Calculated properties

* flake-C10 adsorbed on Rh(111), flake-C10: two fused rings of six bare carbon atoms: rev-vdW-DF2 shortest C–Rh bond length between adsorbate and surface 1.97 angstrom, max. C-C bond length (adsorbate) 1.52 angstrom